| formula | system | functional | remark | E_diss at 0 K [eV] |
|---|---|---|---|---|
| gas-phase dissociation Mo(CO)5(PMe3)⁻ (in loosely held pieces) → Mo(CO)4(PMe3)⁻ + CO | - | ωB97M-V//ωB97X-D3(BJ) | not checked against measurements | 0.46 |
| gas-phase dissociation TiCl4(thf)⁺ → TiCl3(thf)⁺ + Cl | thf: tetrahydrofuran | ωB97M-V//ωB97X-D3(BJ) | not checked against measurements | 0.59 |
| gas-phase dissociation Cu(acac)(thf)⁺ → Cu(thf) + acac⁺ (rearranged) | acac: acetylacetonato, thf: tetrahydrofuran | ωB97M-V//ωB97X-D3(BJ) | not checked against measurements | 5.92 |
| reaction TaCl4(NiPr2)⁺(g) → TaCl3(NiPr2)⁺(g) + Cl(g) | - | ωB97M-V//ωB97X-D3(BJ) | not checked against measurements; the ion is at best metastable | 1.63 |
| the gas-phase dissociation SeCl(NMe2)⁺ → SeCl + NMe2⁺ (rearranged) | - | ωB97M-V//ωB97X-D3(BJ) | not checked against measurements; the ion is at best metastable | -0.11 |
| gas-phase dissociation PMe2(tBu)⁺ → PMe2⁺ + tBu | - | ωB97M-V//ωB97X-D3(BJ) | not checked against measurements | 3.05 |
| Cl atom loss from gas-phase TaCl4(NiPr2)⁻ to give TaCl3(NiPr2)⁻ | - | ωB97M-V//ωB97X-D3(BJ) | not checked against measurements; a ground state's spin is unsure; spin-contaminated | 4.54 |
| the gas-phase dissociation SbMe2(NEt2)⁺ → SbMe(NEt2)⁺ + CH3 | - | ωB97M-V//ωB97X-D3(BJ) | not checked against measurements | 1.62 |